Computed values

Task: estimate the the learned potential PET-MAD, at its own relaxed structure and not DFT's result for Mo22Ge19 (P-1).
Answer: volume after relaxation with a machine learning potential 15.51 Å³/atom, MLIP formation energy (MLIP-relaxed structures) 0.001 eV per atom and ΔE$_{MLIP}$ vs. competing phases (all phases MLIP-relaxed) 147 meV atom⁻¹

Task: estimate the r2SCAN result for NbPdZn$_{2}$ (P4/mmm).
Answer: cell volume per atom 15 Å³/atom

Q: What does r²SCAN+U give for ZrV$_{2}$O$_{5}$ (Cmc2$_{1}$)?
A: The net magnetic moment μ is 0.0 μB per atom.

Task: estimate the a learned potential, on a structure that the potential relaxed and DFT didn't result for LaYNiAl4Si2 (I4mm).
Answer: equilibrium volume V$_{0}$ from ML force field relaxation only (no DFT relaxation) 18.60 Å³/atom, formation energy from a machine-learning potential on its own relaxed structure without DFT relaxation -0.621 eV per atom and MLP-predicted formation energy with respect to competing phases for a structure relaxed by the MLP only, without DFT 36 meV atom⁻¹

Q: What does r2SCAN give for La$_{3}$Nb$_{2}$Ge$_{2}$ (P4/mmm)?
A: The ρ is 6.81 g/cm^3, the signed distance to the hull of all other phases (positive above) is 133 meV atom⁻¹, the cohesion energy is 5.15 eV per atom and the density of states at the Fermi energy is 0.60 per eV per atom.

Experiment gives GeSe (Pnma) a density of 5.52 g/cm³ (orthorhombic).
Q: What does optB86b-vdW give for alpha-GeSe (Pnma)?
A: The ρ is 5.41 g/cm^3 and the signed distance to the hull of all other phases (positive above) is 6 meV atom⁻¹.

Task: estimate the HSE06 result for CuBe$_{4}$O$_{5}$ (Imma).
Answer: formation enthalpy -2.4 eV per atom

Task: estimate the r2SCAN result for ZrSi2O6 (P-31m).
Answer: K$_{0}$ 267 GPa

Task: estimate the r2SCAN result for half-Heusler MgCuSn.
Answer: net magnetic moment μ 0.0 μB per atom

Task: estimate the r2SCAN result for Ni$_{6}$Ir (P$\bar{1}$).
Answer: cell volume per atom 11 Å³/atom

Q: What does r2SCAN give for ilmenite KSbO$_{3}$?
A: The K$_{0}$ is 77 GPa.

Task: estimate the r2SCAN result for Ti7B10C2 (Immm).
Answer: rigidity modulus 245.4 GPa and Young's modulus (Y) 562 GPa

Q: What does r²SCAN+rVV10 give for AlSnTaO$_{6}$ (P2$_{1}$2$_{1}$2)?
A: The formation enthalpy is -2.8 eV per atom.

Task: estimate the r²SCAN+rVV10 result for VSnAs$_{2}$ (P3).
Answer: maximum local magnetic moment 1.62 μB, volume magnetization μ$_{0M}$ 0.00 T, absolute DOS spin polarization at E$_{F}$ 2 % and energy of the lowest non-ferromagnetic order relative to the ferromagnetic state -69 meV per magnetic atom

Q: What does r2SCAN give for Sr$_{2}$YAlO$_{5}$ (Ima2)?
A: The ρ is 5.06 g/cm^3, the signed distance to the hull of all other phases (positive above) is 26 meV atom⁻¹ and the cohesion energy is 6.19 eV per atom.

Q: What does r2SCAN give for Ti$_{6}$Cr$_{6}$Ge$_{3}$SiSb$_{2}$ (P2$_{1}$/m)?
A: The formation enthalpy is -0.4 eV per atom.

Q: What does r2SCAN give for MnFe (Imma)?
A: The rigidity modulus is 59 GPa and the Young's modulus (Y) is 149 GPa.

Task: estimate the r2SCAN result for NaCu$_{2}$F$_{6}$ (C2/m) (remark: the magnetic order is undecided).
Answer: net magnetic moment μ 0.3 μB per atom

Q: What does r²SCAN+rVV10 give for Sn$_{2}$O$_{4}$Se (P2)?
A: The cell volume per atom is 15 Å³/atom.

Task: estimate the r2SCAN result for Ra$_{2}$SiO$_{4}$ (P$\bar{3}$m1).
Answer: K$_{0}$ 61 GPa

Q: What does r2SCAN give for YAuRu2O6 (P-1) (remark: the magnetic order is undecided)?
A: The maximum local magnetic moment is 1.35 μB, the volume magnetization μ$_{0M}$ is 0.00 T, the absolute DOS spin polarization at E$_{F}$ is 0.00 % and the energy of the lowest non-ferromagnetic order relative to the ferromagnetic state is -28 meV per magnetic atom.

Task: estimate the r2SCAN result for a Ti$_{4}$CrMnInAl(110) slab (Pmm2).
Answer: surface formation energy 1.9 J/m²

Task: estimate the r²SCAN+rVV10 result for Zr$_{2}$PtSb$_{4}$ (P2$_{1}$/m).
Answer: formation enthalpy -0.5 eV per atom

Q: What does r2SCAN give for MgZrSe$_{3}$ (Imma)?
A: The formation enthalpy is -1.5 eV per atom.